Calculated properties

When the ligand transfer F* + CCl4 → Cl* + CFCl3, which hands Cl to a top Hf atom (originally bonded to 5 F and 1 O) on amorphous HfO2 with 6.7 F per nm² (1.19 nm² cell) is calculated with HSE06-D3(BJ)//r2SCAN+rVV10 (remark: r2SCAN+rVV10 missed its lab check on barriers; its electronic state is in doubt; one patch of a glass that a learned potential made; the barrier may be largely the molecule's release from another site; the saddle may be that of another motion; the surface is metastable, as it has a lower form), the E(TS) − E(adsorbed state) is 1.62 eV, the energy of the transition state relative to the isolated reactants is 0.78 eV, the transition-state energy relative to the adsorbed products is 1.59 eV and the effective activation energy Ea,eff (largest uphill climb from any state to a later one, desorption included) is 1.62 eV.
We ran ωB97X-D3(BJ) on an intermediate of the gas-phase ligand exchange Co(CH2CHCH2)(CO)3 + SiCl4 → CoCl(CO)3 + SiCl3CH2CHCH2 (singlet, whose only reacting bonds are the old Co-C and the new Co-Cl) and found that its entropy relative to the separated reactants at 298 K and 1 bar is -160.1 J/(mol K), its r(Co–Si) for the extra bond linking the two reactants is 2.24 Å, its Mayer bond order of the additional Co–Si bond between the two reactants is 0.81 and its Hirshfeld charge of the first reactant fragment is 0.29 e.